Calculated properties

According to MS-B86bl, tetragonal Hf2Ga [I4/mcm, tetragonal] (remark: doubtful: it includes the strain energy of another functional's geometry) has a formation energy of -0.44 eV per atom.
At the DFT-r2SCAN level, monoclinic Hf2ZrTiN2 [Pm, monoclinic] (1 + 1 superlattice) shows a formation energy of -1.34 eV per atom.
At the SG4 level, CaScCuSe3 [P21/m] (remark: doubtful: it includes the strain energy of another functional's geometry) shows a formation energy of -1.42 eV per atom.
At the SCAN level, Ti3Au [P4/mmm] (remark: doubtful: it includes the strain energy of another functional's geometry) shows a formation energy of -0.35 eV per atom.
At the DFT-PBEsol level, tetragonal MnAg4ZnAl2 [P4/mmm, tetragonal] shows a formation energy of -0.01 eV per atom.
According to DFT (LDA), monoclinic YTaS4 [P2/m, monoclinic] (remark: doubtful: it includes the strain energy of another functional's geometry) has a formation energy of -1.45 eV per atom.
At the DFT (LDA) level, Hg2SnGeP4 [I-4] (remark: doubtful: it includes the strain energy of another functional's geometry) shows a formation energy of 0.00 eV per atom.
At the DFT-r2SCAN level, triclinic Zn2SnPbPBi2Sb [P1, triclinic] (1 + 1 superlattice) (remark: doubtful: it includes the strain energy of another functional's geometry) shows a formation energy of -0.01 eV per atom.
At the PET-OMAD-S (machine-learned potential) level, orthorhombic YPtSi2 [Cmcm, orthorhombic] shows a formation energy of -1.05 eV per atom.
According to r2SCAN+SOC, orthorhombic Cu6TiIn [Pmm2, orthorhombic] (1 + 1 superlattice) (remark: doubtful: it includes the strain energy of another functional's geometry) has a formation energy of -0.01 eV per atom.
At the DFT-HSE06 level, ScTiAu2 [Pmm2] (1 + 1 superlattice) shows a formation energy of -0.61 eV per atom.
At the DFT-r2SCAN level, antiperovskite Sr3SnO shows a formation energy of -1.70 eV per atom.